Within DFT (r2SCAN), Cl substituting for Si at the coincidence interface of B20 CoSi(001) with Ti(0001) (1.15 nm² of interface per solute atom, supercell with 6:15 surface cells, rotation angle 0°, in-plane strains in Ti of 3.4% and -0.5%) (remark: not checked against measurements; an idealized interface, with no sites tried inside the Ti; the partner has distorted; a lower structure may exist; a lower, rearranged form isn't counted; the host has moments that may be an artifact; the interface was relaxed in a higher electronic state; the conductor would break within itself first) is found to have a free-surface segregation energy from a substitutional site in bulk CoSi (negative if bound) (solute on the Ti fracture surface) of -6.43 eV. Within DFT (r2SCAN), S substituting for Si at the coincidence interface of B20 CoSi(001) with Ru(0001) (0.96 nm² of interface per solute atom, supercell with 5:15 surface cells, rotation angle 11.6°, in-plane strains in Ru of 2.5% and -1.4%) (remark: not checked against measurements; an idealized interface, with no sites tried inside the Ru; the host has moments that may be an artifact; the interface was relaxed in a higher electronic state; the conductor would break within itself first) is found to have a free-surface segregation energy from a substitutional site in bulk CoSi (negative if bound) (solute on the Ru fracture surface) of -2.81 eV. Within DFT (r2SCAN), Cl substituting for Si at the coincidence interface of B20 CoSi(001) with Ta-terminated WC-type TaN(0001) (1 solute per 1.54 nm², 8:21 surface unit cell match, twist angle 0°, TaN strain -0.5% and -1.5%) (remark: not checked against measurements; an idealized interface, with no sites tried inside the TaN; the host has moments that may be an artifact; the interface was relaxed in a higher electronic state; the conductor would break within itself first) is found to have a segregation energy at the TaN fracture surface relative to substitutional solute in bulk CoSi (negative if favourable) of -5.94 eV. Cu substituting for Co at the coincidence interface of B20 CoSi(001) with Ti-terminated TiN(111) (1 solute per 1.15 nm², 6:15 surface unit cell match, twist angle 0°, TiN strain 1.5% and -2.4%) was studied in DFT (r2SCAN) (remark: not checked against measurements; an idealized interface, with no sites tried inside the TiN; the host has moments that may be an artifact; the interface was relaxed in a higher electronic state; the conductor would break within itself first), where its fracture-surface segregation energy of a substitutional solute relative to bulk CoSi, solute on the CoSi side (negative if bound) equals -0.91 eV.